compound, case, method, remark, impurity-induced excess boundary resistance (resistance × area) [fΩ m²], specific resistance [fΩ m²], "⟨R⟩, average electron reflection probability [%]", Landauer–Büttiker conductance per unit area [×10¹⁵ S/m²]
Co at the Σ5 [001] symmetric tilt grain boundary with (310) boundary plane in fcc Rh, "on Rh sites, solute coverage 1.09 atoms/nm²", LDA + Landauer transport, the same calculation in r2SCAN missed its lab check on pure metals' clean boundaries; what a magnetic solute adds depends strongly on the functional; may not be converged, -0.008, 0.534, 55.7, 1.043